DFT results

At the PET-OMAD-S (machine-learned potential) level, Hf3ZrSe8 [P1] shows an energy of mixing from ZrSe2 and HfSe2 in the Pca21 structure of -0.179 meV/atom. At the DFT-PBEsol level, Ga incorporated on the Si sublattice (Ga_Si) (site 1 of 4) in ordered Sn0.2Si0.8C [P3m1, no. 156] (1 in every 16 substituted) shows a computed widest gap near the Fermi level of 1.151 eV and a computed gap between filled and empty levels of 0.000 eV. At the DFT-r2SCAN level, Sr2LaRh4Sb3 [P-4m2, no. 115] shows a density of states within about 0.4 eV of the Fermi level of 0.609 states/eV per atom. According to r2SCAN+rVV10, a (110)-oriented surface of CoPtNi3Al3 [P4mm, no. 99] (film thickness 6.0 Å) has a density of states within about 0.2 eV of the Fermi level of 0.730 states/eV per atom. According to DFT-PBEsol, Pd5Au4Ag2 [P-1, no. 2] (remark: without LO-TO splitting) has a highest zone-center phonon frequency of 192 cm-1. According to HSE12s, Fe substituting for Mn in B2 MnPd [Pm-3m] (1 in 16) (remark: doubtful) has a net spin moment of the cell of 0.587 μB. According to DFT-HSE06, CuCd2AlSe4 [I-4] has a mean electron effective mass of 0.13 m_e. According to DFT-HSE06, a (010)-oriented surface of Y6Rh5Cu [Cmmm, no. 65] (film thickness 21.5 Å) (remark: doubtful: it includes the strain energy of another functional's geometry) has a surface energy of 1.29 J/m2.